At the r2SCAN ΔSCF level, an O atom (neighbours Ga at 1.87 Å (which has 4 O), Zn at 1.90 Å (3 O), Zn at 1.99 Å (4 O), In at 2.36 Å (5 O); 2.94 Å from the defect) at an O vacancy (charge +2; the missing O was bonded to 1 Ga and 2 Zn; nearest metals Zn at 2.6 Å, Zn at 2.8 Å, Zn at 2.9 Å, Ga at 2.9 Å and Ga at 3.5 Å) in amorphous InGaZnO4 (remark: not checked against measurements; a learned potential made the glass; without the cell's charged background, about 0.2 eV higher per unit of positive charge) shows a ΔBE(O 1s) relative to the O mean in the defect-free film of 0.86 eV.